Calculated properties

| crystal | case | method | remark | equilibrium trap charge state with EF at Ev of a-In3GaZn2O8 [e] | q(EF = E_CBM), a-In3GaZn2O8 [e] |
|---|---|---|---|---|---|
| near-interfacial V_O defect with one H atom added, a-Al2O3 on a-In3GaZn2O8 | z = 2.6 Å into amorphous In3GaZn2O8, with z = 0 at interface 1 | TASK | one site in one model; shallow levels aren't counted; the passivant doesn't stay bonded at the defect; includes a wider rearrangement of the stack; its depth differs with its charge | 3 | 1 |